Calculated properties

Na2SrGeI6 (R3), with the lattice vectors of Na2SrSnI6 / hybrid DFT (HSE06) / theoretical energy gap: 3.76 eV
half-Heusler TaRuSb, uniaxial strain ∥ [001]: +3.6% / DFT (r2SCAN) / mean atomic volume: 19.7 Å^3/atom
HfMoSi2C4 (P3m1) / hybrid DFT (HSE06) (remark: doubtful: the cell is unstable against strain in DFT) / stiffness matrix element C11: 323.4 GPa / stiffness matrix element C12: 166.8 GPa / stiffness matrix element C13: 115.2 GPa / stiffness matrix element C33: 427.5 GPa / stiffness matrix element C44: -110.8 GPa
Cs2KNaOI2 (Immm), -1.2% biaxial strain parallel to (001) / rSCAN / theoretical minimum direct energy gap: 1.982 eV
Co5Al4Sn (P4/mmm) / DFT-PBEsol / mean atomic volume: 11.9 Å^3/atom
CaMnF6 (R-3) / PBEsol+SOC / magnetic moment: 0.37 μ_B/atom
LuWO4 (P2/c), pressurized to 5 GPa / AM05 / N(E) within ~0.4 eV of E_F: 0.443 states/eV per atom
CdAsP (I212121) / DFT (LDA) / mean atomic volume: 22.2 Å^3/atom
VPbO2 (R-3m), uniaxial ε_[1-100] = +3%, ε_⊥ = 0 / DFT (r2SCAN) (remark: doubtful) / strain energy per atom: -10.67 meV atom⁻¹
gadolinium disilicate (C2/m), +1.5% biaxial strain parallel to (100) / rigid-ion Morse (force field) (remark: without LO-TO splitting) / highest phonon wavenumber at q = 0 (without LO–TO splitting): 972 1/cm
Hf2N2Se (Immm) / WC / theoretical minimum direct energy gap: 1.822 eV
LaAlH6 (Fm-3m) / hybrid DFT (HSE06) (remark: without LO-TO splitting) / highest phonon wavenumber at q = 0 (without LO–TO splitting): 1915 1/cm
GaPS2Se2 (C2) / PET-OMAD-S+D3(BJ) (machine-learned potential) (remark: doubtful: it relaxed to a cell whose proportions differ from the given one's by over 8%) / formation enthalpy: -0.37 eV atom⁻¹
Cd3Zn2Se4Te (Cm), at 4 GPa / hybrid DFT (HSE06) / mean atomic volume: 25.9 Å^3/atom
TaVMoRh (F-43m) / vdW-DF2 / formation enthalpy: -0.21 eV atom⁻¹
Sn3Si7 (I-4m2), at 1.5 GPa / DFT (r2SCAN) / lattice parameter a: 4.034 Å / lattice parameter c: 28.96 Å / theoretical density: 3.895 g/cm^3 / mean nearest-neighbor separation: 2.455 Å / minimum distance from Sn to its nearest neighbors: 2.546 Å / longest Sn bond length in the first coordination shell: 2.724 Å